DFT results

Calculations on In3Te (R-3m) with r²SCAN+rVV10 yield a mean atomic volume of 28.8 Å³ per atom.
With DFT-r2SCAN, we obtain for the (331) face of Heusler ScAu2Al a specific surface energy of 1.16 J/m^2.
With DFT-r2SCAN, we obtain for the (001) face of orthorhombic Co2Si a specific surface energy of 2.21 J/m^2.
Calculations on the (201) face of TcNi (P4/mmm) with DFT-r2SCAN yield a specific surface energy of 2.66 J/m^2.
With DFT-r2SCAN, we obtain for the (105) face of LaCo2Ge2 (I4/mmm) a specific surface energy of 1.23 J/m^2.
Calculations on Zr5GaSb3 (P63/mcm) with DFT-r2SCAN yield a ρ_calc of 7.77 g/cm³, a formation energy with respect to competing phases of -58 meV atom⁻¹, an E_coh per atom of 5.19 eV atom⁻¹ and a DOS at the Fermi level of 0.38 per eV per atom.
With r²SCAN+U, we obtain for Rb2NiO2 (I4/mmm) a bulk modulus of 30 GPa.
With r²SCANh, we obtain for ScInS2 (P63/mmc) a calculated direct gap Eg^dir of 2.25 eV, a calculated E_gap with SO coupling of 1.05 eV, a ρ_calc of 4.12 g/cm³ and a formation energy with respect to competing phases of 50 meV atom⁻¹.